DFT results

compound & symmetry & case & method & result \\
\hline
NaPd2AuSi2 & No. 74 & - & r2SCAN & shear modulus μ 42 GPa; Young's modulus E 112 GPa \\
Cs2Pd3S4 & Fmmm & - & DD-r²SCANH with spin-orbit coupling & E_g^dir − E_g (DD-r2SCANH) 0.12 eV \\
chalcopyrite magnesium silicon arsenide & No. 122 & - & derived from AMSET without the carriers' screening of phonons (r²SCAN's bands fitted to HSE06's, with spin-orbit coupling), and from the phonons' Boltzmann equation (r²SCAN) & peak n-type ZT at 600 K with the lattice thermal conductivity scaled from 300 K 0.102 \\
KCuZrS3 & No. 63 & - & Boltzmann equation in the hybrid HSE06 & relative coherence contribution to the lattice thermal conductivity at 300 K (HSE06) 10.28 %; max-to-min anisotropy ratio of the phonon thermal conductivity at 300 K from HSE06 BTE calculations 4.98; LTC in the most thermally resistive direction at 300 K from the phonon Boltzmann equation at the HSE06 level 0.70 W/m·K; mean relative phonon linewidth at 300 K (HSE06) 4.0 %; average κ_L at 300 K (HSE06, BTE) 2.20 W/m·K \\
hexagonal tungsten monocarbide & No. 187 & - & r2SCAN & spin polarization of the current (negative for minority spin) 0.00 %; lowest Drude plasma frequency in any crystal direction 3.15 eV; largest principal value of the plasma frequency tensor 3.16 eV; ρ × λ 28.1 10⁻¹⁶ Ω m²; resistivity times electron mean free path along the axis where the product is smallest 26.7 10⁻¹⁶ Ω m²; ρλ figure of merit along the least favorable axis 31.2 10⁻¹⁶ Ω m² \\
GaSiO3 & No. 88 & - & r²SCAN+rVV10 & density 3.21 g/cm³; formation energy ΔE_cp relative to the most competing phases 145 meV per atom; cohesive energy E_c 5.65 eV/atom \\
AgCuCdSiTe4 & No. 82 & temperature: 300 & PBEsol & lattice thermal conductivity along the most conductive direction at 300 K from the Boltzmann transport equation with PBEsol 2.56 W/m·K; PBEsol-BTE mean phonon thermal conductivity at 300 K neglecting phonon-isotope scattering 2.47 W/m·K; 4ph share of the total scattering rate of heat-carrying phonons in a PBEsol phonon BTE calculation at 300 K 21.1 %; thermal-conductivity-weighted median phonon mean free path Λ_50 at 300 K (Boltzmann transport, PBEsol) 110.3 nm; a-axis lattice thermal conductivity at 300 K (BTE, PBEsol) 2.56 W/m·K; b-axis lattice thermal conductivity κ_lat at 300 K (PBEsol, phonon BTE) 2.56 W/m·K \\
CuGeSiP3 (11-1) surface & No. 8 & - & r2SCAN & surface formation energy 0.84 J m⁻² \\
Ca2La2MgTi3O12 & No. 1 & - & r²SCAN+rVV10 & shear modulus μ 96 GPa; Young's modulus E 244 GPa \\
MgAg3In3 (2-1-13) surface & No. 148 & - & r2SCAN & surface formation energy 0.74 J m⁻² \\
Ra3WO6 & No. 225 & - & r2SCAN & E_f -2.73 eV/atom \\
Zn5Te4S & I-4 & - & r²SCAN+rVV10 & E_f -0.60 eV/atom \\